{"formula": "AgCdBeInTe4", "sg": "I-4", "xc": "a learned potential, harmonic, on a structure that the potential relaxed and DFT didn't", "lowest optical phonon at Γ (negative if imaginary) by a learned potential [cm⁻¹]": 39, "highest phonon at Γ without the LO shift by a learned potential [cm⁻¹]": 439, "lowest phonon among the waves that double the cell (negative if imaginary) by a learned potential [cm⁻¹]": 32, "most imaginary phonon (negative, or 0 if there is none) by a learned potential [cm⁻¹]": 0, "top of the phonon spectrum by a learned potential [cm⁻¹]": 448, "mean phonon frequency by a learned potential [cm⁻¹]": 148}
{"formula": "monoclinic CaB2O4", "sg": "P21/c, No. 14", "xc": "a learned potential, harmonic, on a structure that the potential relaxed and DFT didn't", "lowest optical phonon at Γ (negative if imaginary) by a learned potential [cm⁻¹]": 84, "highest phonon at Γ without the LO shift by a learned potential [cm⁻¹]": 1187, "lowest phonon among the waves that double the cell (negative if imaginary) by a learned potential [cm⁻¹]": 82, "most imaginary phonon (negative, or 0 if there is none) by a learned potential [cm⁻¹]": 0, "top of the phonon spectrum by a learned potential [cm⁻¹]": 1247, "mean phonon frequency by a learned potential [cm⁻¹]": 607}